Computed values

Crystal	Case	Functional	Mean length of the bonds involved in the stretch [Å]	Longitudinal interatomic force constant (Cartesian IFC) of the bond [eV/Å²]
2×1-reconstructed (100) face of germanium with each row consisting of identically oriented SH–Ge–Ge–H dimers	band of the S-H stretch of SH bonded to Ge (one mode per cell), cell area 1.3 nm²	r2SCAN+rVV10	1.344	25.1